Computed values

1. BInP2 (space group P-4m2), Zn substituting for In, 1 in 8: DFT-PBE calculated E_gap (HOMO-LUMO) 0.000 eV
2. ZrTiHf₂C₂N₂ (space group P4/mmm, No. 123), neutral C vacancy defect (VC), relative to the pure elements, supercell of 32 atoms: DFT-r2SCAN formation energy 1.97 eV
3. TiMoNi₄ (space group F4̄3m, No. 216), neutral Mo-on-Ti antisite defect (MoTi), relative to the pure elements, supercell of 24 atoms: SCAN (remark: doubtful: it includes the strain energy of another functional's geometry) formation energy 1.03 eV
4. PdF₄ (palladium tetrafluoride) (space group I4₁md, No. 109): DFT-PBEsol unit cell dimension a 6.579 Å, c 5.901 Å, theoretical density 4.744 g cm⁻³, average distance from each atom to its closest neighbor 1.891 Å, smallest interatomic separation 1.849 Å